Ag1 Al1 Na2 P2 in Ibam, #72 by r2SCAN -> nearest-neighbour Al–P distance 2.42 Å, nearest-neighbour Ag–P distance 2.69 Å, nearest-neighbour Na–P distance 2.93 Å
Hg2 K6 O1 in Fm-3m, #225 by r2SCAN -> nearest-neighbour K–O distance 2.57 Å, nearest-neighbour K–Hg distance 3.97 Å
Ba1 Cs2 O6 P2 in R-3m, #166 by r2SCAN -> nearest-neighbour P–O distance 1.54 Å, nearest-neighbour Ba–O distance 2.65 Å, nearest-neighbour Cs–O distance 3.21 Å
B1 Bi1 Ti4 in P2_1/m, #11 by r2SCAN -> nearest-neighbour Ti–B distance 2.31 Å, nearest-neighbour Ti–Bi distance 2.80 Å
K2 O8 Ru3 in C2/m, #12 by r2SCAN -> nearest-neighbour Ru–O distance 1.92 Å, nearest-neighbour K–O distance 2.63 Å
SrV3O9 in C2221 by r2SCAN -> nearest-neighbour V–O distance 1.62 Å, nearest-neighbour Sr–O distance 2.57 Å
Zr4Cu3Au in Pmm2 by r2SCAN -> NN Cu–Cu separation 2.56 Å, nearest-neighbour Cu–Au distance 2.63 Å, nearest-neighbour Zr–Cu distance 2.77 Å, nearest-neighbour Zr–Au distance 2.83 Å
AuInTe in P3m1 by r²SCAN+rVV10 -> nearest-neighbour Au–In distance 2.80 Å, nearest-neighbour Au–Te distance 2.87 Å